Computed values

We ran hybrid DFT (HSE06) on a two-dimensional crystal of CdBr₂ and found that its theoretical lowest direct bandgap is 4.515 eV.
We ran DFT (PBEsol) on LaScTa₂O₈ (space group I4̄, tetragonal) and found that its mass density is 7.623 g cm⁻³, its mean nearest-neighbor separation is 1.962 Å, its cell parameter a is 5.196 Å, its cell parameter along the c axis is 10.87 Å and its Ta–neighbour distance averaged over the 4 closest atoms is 1.888 Å.
When VSnS₄ (space group P3̄m1, trigonal) is calculated with DFT-LDA, the net spin moment is 0.2 μ_B/atom.
We ran PET-MAD-S 1.6 (machine-learned potential) on PbSnSSe (space group R3m, rhombohedral) and found that its V/N is 27 A^3/atom.
When AlGaP2O8 (space group C2) (1 + 1 superlattice) is calculated with DFT (r2SCAN), the me* is 0.55 m₀.
When a two-dimensional crystal of HfSTe (2L, θ = 180°, S atop Hf) is calculated with DFT (PBE) (remark: doubtful), the vacuum work function is 4.7 eV.
When InAlO3 (space group Cm) is calculated with DFT (PBEsol), the theoretical VBM–CBM gap is 1.8 eV.
When VW (space group Pm3̄m, cubic) (superlattice with a 1 + 1 repeat) is calculated with DFT (r2SCAN), the V/N is 14 A^3/atom.
When a sheet of InGaS2 (two layers, parallel, S over Ga) is calculated with hybrid DFT (HSE06), the theoretical lowest direct bandgap is 2.426 eV.
When In2AlGaAsSb3 (space group Pm) (2 + 2 superlattice) is calculated with MACE-MPA-0+D3(BJ) (machine-learned potential), the V/N is 30 A^3/atom.
When a sheet of GaSe (two layers, parallel, Se over a hollow) is calculated with PBEsol+D3(BJ), the conduction band minimum below the vacuum level is 4.0 eV.
When a sheet of CoTe2 (two layers, parallel, Te over a deeper Te) is calculated with MS2, the near-Fermi-level density of states (DOS, window half-width ≈ 0.2 eV) is 0.417 states/eV per atom.
We ran DFT (PBEsol) on VMoSSeTe₂ (space group P3m1, trigonal) (superlattice with a 1 + 1 repeat) and found that its net spin moment is 0.1 μ_B/atom.
When a two-dimensional crystal of BiSbTe₃ (parallel-stacked bilayer, Te on top of Sb) is calculated with PBEsol+D3(BJ) (remark: doubtful), the conduction band minimum below the vacuum level is 4.3 eV.
When FeCoSb₂PS (space group Pm, monoclinic) (superlattice with a 1 + 1 repeat) is calculated with DFT (PBEsol), the Co–neighbour distance averaged over the 6 closest atoms is 2.380 Å and the Fe–neighbour distance averaged over the 6 closest atoms is 2.380 Å.
We ran DFT-LDA on TiClF (space group P6₃/mmc, hexagonal) and found that its formation energy from the elements is -2.1 eV/atom.
We ran PET-OMat-S+D3(BJ) (machine-learned potential) on WMoS4 (space group P-6m2) and found that its formation energy from the elements is -1.0 eV/atom.
When a two-dimensional crystal of InTe (bilayer, 180° twist, Te on top of Te) is calculated with PET-OMAD-S+D3(BJ) (machine-learned potential), the adhesion energy between the two layers is 0.301 J/m^2.
We ran DFT (PBE) on Mg2RbAgF6 (space group P4/mmm) (1 + 1 superlattice) (remark: doubtful) and found that its mh* (harmonic average over directions) is 3.073 m₀.
We ran DFT (PBEsol) on rock-salt CdTe (space group Fm3̄m, cubic) (remark: doubtful) and found that its near-Fermi-level density of states (DOS, window half-width ≈ 0.4 eV) is 0.378 states/eV per atom.
When Fe4Co (space group I4/m) is calculated with DFT (PBEsol), the theoretical VBM–CBM gap is 0.0 eV.
When a two-dimensional crystal of CuI (180°-twisted bilayer with I in the hollow position) is calculated with DFT-LDA, the theoretical lowest direct bandgap is 1.699 eV.
When ordered Zn₀.₅Cd₀.₅Se₀.₅Te₀.₅ (space group P3m1, trigonal) (superlattice with a 3 + 3 repeat) is calculated with PBE+D3(BJ), the theoretical VBM–CBM gap is 0.2 eV.
We ran DFT (PBEsol) on ordered Mo₀.₅W₀.₅Si₂ (space group P4/mmm, tetragonal) (superlattice with a 1 + 1 repeat) and found that its formation energy from the elements is -0.5 eV/atom.
We ran DFT (PBE) on a sheet of ZrSeTe (two layers, turned 180°, Te over Zr) (remark: doubtful) and found that its conduction band minimum below the vacuum level is 5.1 eV.
When HfCl4 (space group P2/c) is calculated with DFT-LDA (remark: doubtful: it includes the strain energy of another functional's geometry), the formation energy from the elements is -2.0 eV/atom. Experimentally, HfCl4 (P2/c) has a formation enthalpy of -237 kcal/mol (298 K).
When ordered MgSn₀.₅Ge₀.₅O₃ (space group Pm, monoclinic) (superlattice with a 2 + 2 repeat) is calculated with rigid-ion Morse (force field), the V/N is 11 A^3/atom.
When Si3Ge3Sn2 (space group Pm) (1 + 1 superlattice) is calculated with MACE-MPA-0 (machine-learned potential), the V/N is 25 A^3/atom.
We ran rSCAN on YNiIr (space group Imma) (1 + 1 superlattice) (remark: doubtful: it includes the strain energy of another functional's geometry) and found that its formation energy from the elements is -0.7 eV/atom.
When a two-dimensional crystal of BiSbSe₂Te (parallel-stacked bilayer, Se on top of Te) is calculated with DFT-LDA, the ionization potential (IP) is 5.6 eV.
We ran revPBE on a two-dimensional crystal of VSSe (bilayer, 180° twist, Se on top of Se) (remark: doubtful) and found that its vacuum work function is 5.3 eV.
We ran DFT (PBE) on SiGeN₂O (space group Cm, monoclinic) (superlattice with a 2 + 2 repeat) and found that its Si–neighbour distance averaged over the 4 closest atoms is 1.729 Å and its Ge–neighbour distance averaged over the 4 closest atoms is 1.834 Å.